First-principles data

According to one-shot HSE06 on r²SCAN+rVV10 orbitals and geometries, a freestanding (210)-oriented antipolar Pbca Hf₀.₅Zr₀.₅O₂ thin film with a thickness of 5 cation layers (Miller indices referred to a 10.0 × 5.2 × 5.1 Å cell, alternating Hf and Zr planes, clean surface) (remark: not checked against measurements) has an E_surf (mean of both faces) of 1.67 J/m^2, an energy measured from that of the bulk P21/c monoclinic structure of 819.7 meV per cation and a bulk energy difference ΔE, parent phase minus monoclinic (P21/c) phase of 55.1 meV per cation. At the r²SCAN+rVV10 level, a freestanding (100)-oriented antipolar Pbca HfO₂ thin film with a thickness of 2 cation layers (indexed with a = 10.0 Å, b = 5.2 Å, c = 5.0 Å, no adsorbates) (remark: not checked against measurements) shows an E_surf (mean of both faces) of 2.19 J/m^2, an energy measured from that of the bulk P21/c monoclinic structure of 1820.0 meV per cation, a bulk energy difference ΔE, parent phase minus monoclinic (P21/c) phase of 24.0 meV per cation and an unsigned vacuum potential jump ΔV_vac between opposite faces of 0.00 eV.